[r2SCAN+rVV10 with HSE06 band edges] InAgTeSe (#9), N substitutional on Se (N_Se), in the growth limit that most favours this defect: midgap formation energy = 3.18 eV
[r2SCAN+rVV10 with HSE06 band edges] Ga2TeS4 (#87), vacant Te site (Va_Te), in the growth limit that most favours this defect (remark: further charges may be stable): midgap formation energy = 0.45 eV
[r2SCAN+rVV10 with HSE06 band edges] Mo2Se3S (#156), Se-on-Mo antisite (Se_Mo), Wyckoff 1b, x = 1/3, y = 2/3, z = 0.49, at the chemical potential limit most favourable to the defect (remark: further charges may be stable): midgap formation energy = 3.27 eV
[r2SCAN with HSE06 band edges] Y5ScN6 (C2/m), Zr on Y's site, site 4g at 0 0.34 0, in the growth that favours it most (remark: Its formation energy is below zero at every Fermi level, so either the crystal takes up this defect in bulk, or a competing phase that would limit it isn't listed): midgap formation energy = -0.84 eV
[r2SCAN with HSE06 band edges] strontium yttrium silver sulfide Sr2YAg5S6 (#12), La substitutional on Sr (La_Sr), in the growth limit that most favours this defect (remark: further charges may be stable): midgap formation energy = 0.52 eV
[r2SCAN with HSE06 band edges] alpha-KHF2 (I4/mcm), Ca on K's site, in the growth that favours it most (remark: further charges may be stable): midgap formation energy = 0.48 eV
[r2SCAN with HSE06 band edges] MnAlSi (I4mm), Al vacancy, in the growth that favours it most: midgap formation energy = 2.30 eV
[r2SCAN+rVV10 with HSE06 band edges] MgZnSe2 (Cm), Zn on Se's site, site 2a at 0.93 0 0.32, in the growth that favours it most (remark: further charges may be stable): midgap formation energy = 2.72 eV
[r2SCAN+rVV10 with HSE06 band edges] GaGeTe (R-3m), Sb on Te's site, in the growth that favours it most: midgap formation energy = 0.19 eV
[r2SCAN with HSE06 band edges] BaAl2O7B2 (#155), N substitutional on O (N_O), 18f (0.03, 0.57, 0.93), growth conditions giving the lowest defect formation energy: midgap formation energy = 2.67 eV
[r2SCAN with HSE06 band edges] Ca2Pb (Pnma), In on Pb's site, in the growth that favours it most: midgap formation energy = -0.01 eV
[r2SCAN with HSE06 band edges] Tm4O7BCl (#14), N substitutional on O (N_O), 4e site, x = 0.27, y = 0.11, z = 0.96, in the growth limit that most favours the defect: midgap formation energy = 1.67 eV
[r2SCAN with HSE06 band edges] NdEr3S6 (P21/m), Mg on Nd's site, in the growth that favours it most: midgap formation energy = 1.12 eV
[r2SCAN with HSE06 band edges] BaSr2MgSi2O8 (P-3m1), F on O's site, site 2d at 1/3 2/3 1.0, in the growth that favours it most: midgap formation energy = 0.27 eV
[r2SCAN with HSE06 band edges] α-Sr3P2O8, Cl substitutional on O (Cl_O), 6c site (0, 0, 0.33), most favorable growth conditions for this defect: midgap formation energy = 3.13 eV
[r2SCAN+rVV10 with HSE06 band edges] (NH4)2Mg3(SO4)3(OH)2·2H2O (#36), vacant O site (Va_O), Wyckoff site 8b, x = 0.12, y = 0.23, z = 0.65, at equilibrium with the host's decomposition phases (remark: further charges may be stable): midgap formation energy = 1.46 eV